Simulation summary

compound; theory; remark; result
decomposition of adsorbed SiHN(C(CH3)(NCH3))(CH3) to adsorbed SiN(C(CH3)(NCH3))(CH3) and adsorbed H over Rh(111); harmonic transition-state theory on rev-vdW-DF2; "this method missed its lab check on barriers; no saddle, as the path falls straight to the products"; "log10 of the rate constant of the forward reaction in s⁻¹ at 200 °C 12.1; log10 of the rate constant of the forward reaction in s⁻¹ at 300 °C 12.2; log10 of the rate constant of the forward reaction in s⁻¹ at 400 °C 12.3; common logarithm of the rate constant of the back reaction in s⁻¹ per site, at 300 °C and unit coverages 9.9"
the reaction CCN* → C2* + N* on Ru(0001); harmonic transition-state theory on RPBE//rev-vdW-DF2; -; "log10 of the rate constant of the forward reaction in s⁻¹ at 200 °C -3.8; log10 of the rate constant of the forward reaction in s⁻¹ at 300 °C -1.1; log10 of the rate constant of the forward reaction in s⁻¹ at 400 °C 0.9; common logarithm of the rate constant of the back reaction in s⁻¹ per site, at 300 °C and unit coverages -3.9"
surface reaction MoO2Cl2* + B* ⟶ MoO2Cl* + BCl* on the Mo(111) slab; harmonic transition-state theory on RPBE//rev-vdW-DF2; the barrier may be too low, as DFT didn't follow the whole path; "200 °C forward rate constant per site at unit coverages, log10(k/s⁻¹) 4.3; 300 °C forward rate constant per site at unit coverages, log10(k/s⁻¹) 5.8; 400 °C forward rate constant per site at unit coverages, log10(k/s⁻¹) 6.8; common logarithm of the rate constant of the back reaction in s⁻¹ per site, at 300 °C and unit coverages 6.2"